Computed values

Crystal; System; Method; Remark; Surface stress along the 5.13 Å cell edge (tensile positive) [N/m]; Surface stress f_⊥ (perpendicular to the 5.13 Å cell edge, positive for tension) [N/m]; Shear surface stress abs(f_12) (axis 1 along the 5.13 Å lattice vector) [N/m]
m-ZrO2 (001) slab in vacuum (P21/c, 6 cation layers); 1 H2O adsorbed on each surface per 27 Å² cell; r2SCAN+rVV10; not checked against measurements; 0.28; 1.47; 0.59